Calculated properties

| crystal | symmetry | case | functional | remark | result | experiment |
|---|---|---|---|---|---|---|
| Cr2NiS4 | #227 | - | PBEsol | doubtful | average volume per atom 16 A^3/atom | - |
| GaNi3Co4 | #139 | - | r²SCAN | - | net magnetic moment μ 1.1 μB per atom | - |
| AuMgB4 | #191 | - | r²SCAN | - | electronic DOS in a window of about ±0.2 eV centered on the Fermi energy 0.271 states/eV per atom | - |
| ZnCdAs8 | P-1 | - | PBEsol | - | lattice constant a 5.325 angstrom; b 5.422 angstrom; c-axis length 7.893 angstrom; density 5.720 g/cc; average nearest-neighbor distance ⟨dNN⟩ 2.485 angstrom | - |
| ZrLaN2 | #166 | +0.75% biaxial strain in the (0001) plane | r²SCAN | - | electronic DOS in a window of about ±0.2 eV centered on the Fermi energy 0.265 states/eV per atom; average Fermi velocity 7.489 10⁵ m/s; energy relative to the unstrained structure 1.497 meV per atom; avg. in-plane stress (+ = tension) 2.329 GPa | - |
| TaKO3 | #65 | - | SevenNet-0+D3(BJ) (machine-learned potential) | - | polycrystalline shear modulus in the Voigt-Reuss-Hill approximation 62.22 GPa; isotropic Young's modulus in the Voigt–Reuss–Hill (VRH) scheme 161.2 GPa; ΔE (vs. Pm-3m phase) 31.60 meV per atom; Voigt-Reuss-Hill Poisson ratio ν_VRH 0.295; polycrystalline longitudinal elastic wave velocity vl 5.709 km/s; S-wave velocity of the polycrystalline material 3.078 km/s | TaKO3 (Pm-3m): shear modulus = 124 GPa, Young's modulus = 316 GPa, Poisson's ratio = 0.27 |
| VZrBaSrO6 | #216 | - | LDA | - | net magnetic moment μ 0.1 μB per atom | - |
| MoPt4 | R-3m | - | HSE06 | - | calculated band gap 0.0 eV | - |
| CdMg3NaP3 | #25 | - | PET-OMat-S (machine-learned potential) | - | lowest zone-centre optic mode frequency (negative when imaginary) -64.71 cm⁻¹ | - |
| Sn2CoCu4Ag | #25 | +2% biaxial strain in the (010) plane | optPBE-vdW | doubtful | net magnetic moment μ 0.1 μB per atom | - |
| CaSb2O4 | #139 | - | PBEsol | - | lowest zone-centre optic mode frequency (negative when imaginary) -192.4 cm⁻¹; ⟨ε∞⟩ 7.575; long-wavelength index of refraction (isotropic average) 2.752 | - |
| C17H10N5O8Se4 | #2 | - | LDA | doubtful: it includes the strain energy of another functional's geometry | formation energy from the elements -0.2 eV/atom | - |
| NbMn2CoO6 | #1 | - | CHGNet 0.3.0 (machine-learned potential) | - | lowest zone-centre optic mode frequency (negative when imaginary) 90.39 cm⁻¹ | - |
| Nb2MoWO10 | P-4m2 | - | SCAN | - | electronic DOS in a window of about ±0.4 eV centered on the Fermi energy 0.296 states/eV per atom | - |
| Mn4Fe2InGa | Pmmm | - | PBEsol | without LO-TO splitting | highest-frequency Γ mode without LO–TO splitting 315 cm⁻¹ | - |
| Pb3Ge5 | R3m | - | MACE-MPA-0 (machine-learned potential) | - | C44 1.07 GPa; Voigt-Reuss-Hill Poisson ratio ν_VRH 0.422 | - |